compound & case & method & remark & result \\
\hline
reaction Ru(C2H5)Cp(CO)2* → Ru(C2H4)Cp(CO)2* + H* on Ru(0001) precovered with 5.0 C2H5 per nm² & 1.59 nm² cell & optB88-vdW//rev-vdW-DF2 & the same calculation in rev-vdW-DF2 missed its lab check on clean surfaces' barriers; the layer rearranges into a higher form than its reference, and a lower one may exist; the search may have missed a lower arrangement of the layer & barrier height from the adsorbed reactant to the transition state 1.27 eV; transition-state energy relative to the gas-phase reactant -0.10 eV \\
MoF$_{6}$(a) → MoF$_{5}$(a) + F(a) on the Mo(110) surface with a preadsorbed hydrogen density of 5.3 atoms/nm² & 1.12 nm² cell & r²SCAN+rVV10//rev-vdW-DF2 & the same calculation in rev-vdW-DF2 missed its lab check on clean surfaces' barriers; DFT didn't follow the whole path; the saddle is mainly another motion than the bond's breaking; further bonds break past the saddle & barrier height from the adsorbed reactant to the transition state 0.41 eV \\